DFT results

Ga4Al3InAs6Bi2 (Cm) was studied in TASK, where its directional harmonic mean hole mass ⟨1/mh*⟩⁻¹ equals 0.140 m0.

Within DFT (PBEsol), Na3CrCl6 (P-31c) is found to have a magnetic moment per atom of 0.30 Bohr magnetons per atom.

Within PET-OMat-S (machine-learned potential), BaAgGa6 (P4/mmm) is found to have a C44 of 19.88 GPa, an isotropic Poisson ratio (VRH) of 0.317, a longitudinal sound speed in the polycrystalline material of 3.449 km/s, a transverse sound velocity vt of the polycrystalline aggregate of 1.787 km/s and a θD from elastic constants of 212.5 K.

Within DFT (PBEsol), full-Heusler TiFe2Ge is found to have a longitudinal sound speed in the polycrystalline material of 7.114 km/s, a transverse sound velocity vt of the polycrystalline aggregate of 4.076 km/s and a θD from elastic constants of 594.7 K.

Within r2SCAN meta-GGA, NbNi2 (I4/mmm) is found to have a formation energy from the elements of -0.23 eV per atom.

Within WC, Al4InP2Sb3 (Imm2) (-0.75% axial strain in the [001] direction) is found to have an effective mass of electrons of 0.38 m0.

Fe9Al2Si (P-3m1) was studied in PET-OMat-S (machine-learned potential), where its bulk modulus equals 140 GPa.

Within r2SCAN+D3(BJ), Lu3Cu3SeS5 (P31m) is found to have an effective mass of electrons of 0.78 m0.

Within DFT-LDA, Cu2HgSiS4 (I-42m) (remark: doubtful: it includes the strain energy of another functional's geometry) is found to have a formation energy from the elements of -0.51 eV per atom.

Measurements on unstrained KAlSiO4 (kaliophilite) find a refractive index of 1.532 (at 589 nm). KAlSiO4 (I-4) (-0.5% equibiaxial strain in (001)) was studied in HSE06+BSE, where its binding energy of the lowest zero-momentum exciton equals 1.113 eV, its reflectivity at 589 nm equals 5.341 % and its n at 589 nm equals 1.601.

Within MS0, La2PtP2 (P63/mmc) is found to have a mean density of states in a window of roughly ±0.2 eV centred on EF of 0.228 states/eV per atom.

CrZr2NbN4 (I-4m2) (collinear AFM, moments changing sign from one (110) plane to the next) was studied in DFT (PBEsol), where its volumetric mass density equals 7.366 g/cm3 and its mean nearest-neighbor separation equals 2.153 Å.

Within DFT-LDA, Y3ZnGa2 (I4/mmm) (I4/mmm ordered phase, 67% dissimilar pairs) is found to have a computed band gap of 0.00 eV.

Ca2ScMoO6 (C2/m) was studied in DFT (PBEsol), where its cell volume per atom equals 12.0 Å3/atom.

Within GLLB-SC, Te2SeSO8 (Cm) (+0.5% axial strain in the [010] direction) (remark: doubtful) is found to have a directional harmonic mean hole mass ⟨1/mh*⟩⁻¹ of 4.094 m0.

Within r2SCAN meta-GGA, MoPd4Ag (Pmmm) (+2.4% equibiaxial strain in (010)) is found to have a length of lattice vector a of 2.831 Å, a b-axis length of 3.883 Å, a cell parameter along the c axis of 8.499 Å, a volumetric mass density of 11.19 g/cm3, a mean nearest-neighbor separation of 2.732 Å and a minimum first-shell coordination distance d_min of Mo of 2.725 Å.